Computed values

| Compound | Symmetry | Case | Method | Cell volume per atom [Å³ per atom] |
|---|---|---|---|---|
| KInCl3 | R3 | -1% biaxial strain in the (0001) plane | GGA-PBEsol | 31 |